Task: estimate the rev-vdW-DF2 result for the band of the O-H stretch of hydrogen-bonded OH bonded to Si (one mode per cell) at the reacting site after the step O-H* + Ir(EtCp)(cod) → O-Ir(cod)* + EtCpH (cod = 1,5-cyclooctadiene) on Q³ α-cristobalite SiO₂(101) surface (4.9 SiOH nm⁻²) (1.6 nm² cell) (remark: not checked against measurements; the product may have lower forms).
Answer: infrared intensity (per cell, field normal to the surface) 30 km/mol